{"formula": "Y2Ni2Au", "sg": "#65", "case": "(010) facet", "xc": "r2SCAN", "adsorption energy of OH by r2SCAN [eV]": -1.94, "adsorption energy of Cl by r2SCAN [eV]": -2.74, "adsorption energy of Cl less that of OH by r2SCAN [eV]": -0.805}
{"formula": "Pb4TiO10", "sg": "#2", "case": "(-112) facet", "xc": "r2SCAN", "remark": "perhaps lowered by a distortion", "surface energy [J/m2]": 0.85}
{"formula": "Ti2Sn3", "sg": "#64", "xc": "r2SCAN", "formation energy [eV/atom]": -0.30}
{"formula": "RbPrO2", "sg": "R-3m", "xc": "r2SCAN", "bulk modulus [GPa]": 75}
{"formula": "Bi3GeS6", "sg": "#148", "xc": "HSEsol", "formation energy [eV/atom]": -0.27}
{"formula": "SrAl2Te4", "sg": "P4/nbm", "xc": "the study of doping limits (r2SCAN, against HSE06's band edges)", "n-type doping limit below the conduction-band bottom [eV]": 0.08, "p-type doping limit above the valence-band top [eV]": 0.21, "lower doping limit [eV]": 0.08}
{"formula": "NiAl31O48", "sg": "P1", "xc": "r2SCAN", "largest atomic moment [μB]": 0.84, "magnetisation [T]": 0.02, "lead of parallel spins over the best other order [meV per magnetic atom]": 528}
{"formula": "Mg3BiSb", "sg": "#156", "case": "(0001) facet", "xc": "r2SCAN+rVV10", "surface energy [J/m2]": 0.50}
{"formula": "1:2 ordered perovskite Ba3CaNb2O9", "xc": "G0W0 from r2SCAN", "calculated band gap by G0W0 [eV]": 4.75}
{"formula": "L12 Pt3Al", "xc": "r2SCAN with the RPA's correction", "mean energy of a set of vacancies with the RPA's correction [eV]": 1.66}
{"formula": "Ra5YO6", "sg": "#12", "case": "(001) facet", "xc": "r2SCAN", "work function [eV]": 2.47}
{"formula": "Sc2AlH2", "sg": "#139", "xc": "r2SCAN", "shear modulus [GPa]": 55, "Young's modulus [GPa]": 136}